Compound; Space group; Case; Functional; Remark; Result
rhombohedral Zr5C3N2; R-3m; neutral V_N center, cell size N_atoms = 40; OFR2; -; DOS near EF (about ±0.4 eV) 0.227 states/eV per atom
triclinic AgBSe2; P-1; sheet, 2-layer-thick film; PBEsol+D3(BJ); -; calculated energy gap 1.30 eV
M'-yttrium orthotantalate; -; Rh_Y center, 1 out of 4; r²SCAN+D3(BJ)+SOC; -; ΔE_sub 9.47 eV
tetragonal VPd2Ag; P4/mmm; -; OFR2; doubtful: it includes the strain energy of another functional's geometry; formation energy from the elements -0.17 eV atom⁻¹
tetragonal FePt2Au; P4/mmm; -; EAM (force field); doubtful: it relaxed to a cell whose proportions differ from the given one's by over 8%; "elastic stiffness constant C44 68.29 GPa; Poisson's ratio (Hill) 0.399; vL (polycrystal) 3.875 km/s; isotropic aggregate VS 1.587 km/s; Debye temperature from elastic constants 220.8 K"
cubic TaNb3Ru12; Im-3m; -; PBEsol; -; formation energy from the elements -0.14 eV atom⁻¹
Ta4MoS3Se7; Cm; I substituting for S (site 3 of 3), 1 in 9; BEEF-vdW; -; DOS near EF (about ±0.4 eV) 0.539 states/eV per atom
tetragonal MgSnP; P4/nmm; -; LDA; -; DOS near EF (about ±0.2 eV) 0.246 states/eV per atom
Al4P2AsSb; P3m1; (11-20) surface, 6.0 Å film; MACE-MPA-0 (machine-learned potential); -; E_surf 0.55 J/m^2
Ni2Se3; R-3c; (0001) surface, 13.0 Å film; vdW-DF3-opt1; -; DOS near EF (about ±0.4 eV) 0.616 states/eV per atom
tetragonal BaSrW2O8(100) surface; I-4m2; film thickness 11.8 Å; HISS+SOC; -; CBM depth below vacuum 2.18 eV
Nb2Co2GaBi; I-42d; neutral Bi-on-Ga antisite, 24-atom cell; r²SCAN+rVV10; -; "calculated largest Eg near the Fermi energy 1.076 eV; calculated HOMO-LUMO gap 0.000 eV"